At the PBE level, the (101̄0) trigonal Hf₂CrN₃ surface (P3̄m1) (thickness t = 8.2 Å) shows an average DOS within approximately ±0.2 eV of the Fermi level of 0.368 states/eV per atom, a spin polarisation near the Fermi level of 23.59 % and a largest atomic spin magnetic moment of 2.126 μB.
At the SevenNet-l3i5+D3(BJ) (machine-learned potential) level, an In-for-Sn substitution in rhombohedral barium hexafluorostannate (R3̄) (substituted fraction x = 1/4) (remark: doubtful: it relaxed to a cell whose proportions differ from the given one's by over 8%) shows an energy of substitution of 2.10 eV.
At the mBJ level, tetragonal hafnium zirconate (P4̄m2) shows a calculated max. energy gap near E_F of 5.407 eV and a calculated HOMO-LUMO gap of 5.407 eV.
According to SCAN, the (0001) trigonal tellurium surface (P3₁21) (thickness t = 7.9 Å) (remark: doubtful: it includes the strain energy of another functional's geometry) has a surface energy of 0.60 J/m².
At the r2SCAN level, the (101) tetragonal YCo₂B₂ surface (I4/mmm) (thickness t = 10.0 Å) (remark: doubtful: it includes the strain energy of another functional's geometry) shows a surface energy of 2.64 J/m².
At the MACE-MPA-0 (machine-learned potential) level, a neutral Cd antisite on the Lu site in spinel Lu₂CdSe₄ (28 atoms per supercell, pure elements as reference) shows a ΔE_f of 3.92 eV.
At the vdW-DF-cx level, a sheet of 1T-HfS2 (P-3m1) (1 layer) shows an E_vac − E_CBM of 5.15 eV.
According to r2SCAN, a neutral H vacancy (1-fold site) in tetragonal KCuH₃ (I4/mcm) (30 atoms per supercell, pure elements as reference) has a ΔE_f of 0.31 eV.
According to HSE06, a 2D slab of monoclinic CuCrBr₄ (P2/m) (layer number N = 1) has a largest atomic spin magnetic moment of 2.987 μB.
According to PBEsol, Mo substituting for Nb in TaNbCo4 (F-43m) (1 in 4) (remark: doubtful) has a M_tot per cell of 2.127 μB and a largest atomic spin magnetic moment of 0.150 μB.
At the PBEsol level, trigonal Zn₆S₄SeTe (P3m1) shows a lattice parameter along the a axis of 3.901 Å and a length of lattice vector c of 19.23 Å.
At the revPBE level, the (110) surface of NiCuAl2 (P4/mmm) (6.2 Å film) (remark: doubtful: it includes the strain energy of another functional's geometry) shows a surface energy of 1.15 J/m².
At the LDA level, the (110) rock salt magnesium selenide surface (thickness t = 7.8 Å) (remark: doubtful: it includes the strain energy of another functional's geometry) shows a surface energy of 0.83 J/m².
According to PBEsol, Si4SnGe3 (P21/m) has a cell volume per atom of 22.6 A^3/atom.
According to PBE, the (112̄0) trigonal MgZnO₂ surface (P3m1) (thickness t = 8.2 Å) has a calculated E_gap of 1.95 eV. As measured, Mg0.5Zn0.5O (alloy) has a band gap of 4.5 eV (film, metastable solid solution).
At the PBE level, the (100) surface of In3NPAs (Imm2) (8.0 Å film) shows a work function φ of 4.69 eV.